amorphous InGaZnO₄ (a-InGaZnO₄), O atom (neighbours Ga at 1.80 Å (which has 4 O), Zn at 1.87 Å (4 O), In at 2.20 Å (6 O); 3.53 Å from the defect) at an O vacancy (charge 0; the missing O was bonded to 1 Ga and 2 Zn; nearest metals Zn at 1.8 Å, Zn at 2.4 Å, Ga at 3.5 Å, Zn at 3.6 Å and Zn at 3.6 Å) by LAK on r2SCAN geometries (remark: such values missed their lab check; a learned potential made the glass; it may ionize in a larger cell; includes a lasting rearrangement of the glass) => C_Q (e²qQ/h) of ¹⁷O 3.96 MHz, EFG tensor asymmetry 0.79